Calculated properties

KBiHf2O6 (space group I-42m) was studied in PBE, where its calculated smallest direct gap equals 2.420 eV.
Pb3ZrTi2O9 (space group Pm) was studied in LDA, where its calculated smallest direct gap equals 2.217 eV.